DFT results

[r²SCAN+D4] CdB₂₁N₂₁ (P-6): magnetic moment per atom = 0.00 μB per atom
[r²SCAN+D4] LuCO3(OH) (C2/m): theoretical density = 4.41 g/cc, decomposition energy ΔE_d (compound minus competing phases) = 148 meV atom⁻¹
[r2SCAN] PtGe₂ (Fm-3m): enthalpy of formation = -0.27 eV atom⁻¹
[r²SCAN, of the electrons alone] YBi2Se4Cl (C2/m): birefringence Δn = 0.362, refractive index = 3.014